Simulation summary

| compound | symmetry | case | functional | remark | result |
|---|---|---|---|---|---|
| (100)-oriented MgO with a clean surface | - | reaction Mg* + B(CH3)3(g) → [1 B in Mg's place, with 1 CH3 adsorbed]* + Mg(CH3)2(g) at a top Mg atom (originally bonded to 5 O), cell area 1.41 nm² | RPBE//r2SCAN+rVV10 | not checked against measurements | calculated reaction energy of the conversion reaction 3.95 eV |
| ScAl7N8 | Cm | Cr on Al's site, an ordered alloy, on the 2a site with 4 N neighbours at a mean 1.91 Å | HSE06 hybrid DFT | less sure for a partly filled d or f shell; the host's gap may be too narrow; this method missed its lab check | (−/2−) CTL above the VBM 4.72 eV; (−/2−) CTL below the CBM 0.66 eV |
| the gas-phase dissociative electron attachment e⁻ + Rh(hfac)(CO) → Rh(CO) + hfac⁻ | - | hfac: hexafluoroacetylacetonato | ωB97M-V//ωB97X-D3(BJ) | not checked against measurements | 0 K thermochemical threshold energy -0.42 eV |
| amorphous SiO2 with 4.1 OH/nm² | - | reaction Mo(CO)6 → Mo(CO)5* + CO at a full inhibitor layer of 2,2,6,6-tetramethyl-3,5-heptanedione (enol) (bound by Hthd + OH* → C11H19O2* + H2O; 1.4 per nm²), supercell area of 1.45 nm² | HSE06-D3(BJ)//r2SCAN+rVV10 | not checked against measurements; one patch of a glass that a learned potential made; the reference layer relaxed to a lower form; the slab has a lower form | ΔE_r for forming the adsorbed products from the non-interacting reactants 0.77 eV |
| Si | - | substitutional Al next to Cr at an interstitial site (Al_Si–Cr_i), charge +1, spin 2, about Cs symmetry, nucleus: Si with 3 Si at 2.34 to 2.39 Å, 1 Al at 2.47 Å and 1 Cr at 2.75 Å, 2.75 Å from the atom with the most spin | r2SCAN on HSE06 geometries | - | spin density integrated over the atom's Voronoi cell 0.065 electrons |
| lithium- and titanium-codoped wurtzite AlN, with 4.17% and 8.33% of cation sites occupied, respectively | - | 0 GPa, Al42Ti4Li2N48 quasirandom supercell, single configuration | r2SCAN+rVV10 | - | average AIM (Bader) charge of Al 2.50 e; average AIM (Bader) charge of Ti 2.05 e; average AIM (Bader) charge of Li 0.87 e; average AIM (Bader) charge of N -2.39 e |
| monoclinic HfO2 | P21/c | Cu replacing Hf (Cu_Hf) | HSE06 hybrid DFT | less sure for a partly filled d or f shell; the host's gap may be too narrow; this method missed its lab check | (+/−) CTL above the VBM 0.94 eV; (+/−) CTL below the CBM 4.74 eV; (−/2−) CTL above the VBM 1.49 eV; (−/2−) CTL below the CBM 4.19 eV; (2−/3−) CTL above the VBM 4.39 eV; (2−/3−) CTL below the CBM 1.30 eV |
| a free-standing (001) film of 3 cation layers cut from polar orthorhombic (Pca21) ZrO2 | - | polar axis c, with 2 H2O taken up on each face and 1 × (H⁺ taken off on the positive face and H⁺ added on the negative face) per 27 Å² cell | r2SCAN+rVV10 | not checked against measurements; sensitive to the arrangement of H; the k-mesh can miss a band edge | electron affinity (EA) based on the bulk conduction band edge, on the face with positive polarisation charge 1.76 eV; electron affinity from the bulk CBM at the negative polar surface 1.43 eV |